Formula  Case  Functional  Remark  Result
Al(N(CH3)2) adsorbed on Al/Rh-terminated RhAl(110) precovered with 5.9 P per nm²  surface cell area 1.01 nm²  RPBE//rev-vdW-DF2  the same calculation in rev-vdW-DF2 missed its lab check on clean surfaces; the surface itself rearranges  formation energy w.r.t. Al(s) + CH4(g) + NH3(g) + H2(g) 0.91 eV; ΔE_ads relative to the clean surface (positive = weaker adsorption) 0.15 eV
CoCl adsorbed on Si-terminated CoSi2(111) precovered with 5.4 CH3 per nm²  1.12 nm² cell  RPBE//rev-vdW-DF2  the same calculation in rev-vdW-DF2 missed its lab check on clean surfaces; the surface itself rearranges  formation energy, ΔE_form, using solid Co, HCl gas and H2 gas as references -1.00 eV; ΔE_ads relative to the clean surface (positive = weaker adsorption) -0.05 eV
HCOO adsorbed on Rh(111) precovered with 1.9 (MeCp) per nm²  1.57 nm² cell  optB88-vdW//rev-vdW-DF2  the same calculation in rev-vdW-DF2 missed its lab check on clean surfaces  reaction energy to form it from the gases H2O, CH4 and H2 0.83 eV
Al(CH3)2 on Al/Co-terminated CoAl(110) in the presence of preadsorbed CH3 (6.6 × 10¹⁴ cm⁻²)  surface cell area 0.91 nm²  optB88-vdW//rev-vdW-DF2  the same calculation in rev-vdW-DF2 missed its lab check on clean surfaces; the layer rearranges into a higher form than its reference, and a lower one may exist; an adsorbed state may be short-lived  formation energy, ΔE_form, using solid Al, CH4 gas and H2 gas as references 0.43 eV; ΔE_ads relative to the clean surface (positive = weaker adsorption) 0.64 eV